Computed values

[HSE06@PBE] Rb3HI2 in P4/mmm, no. 123: computed Eg^dir = 4.245 eV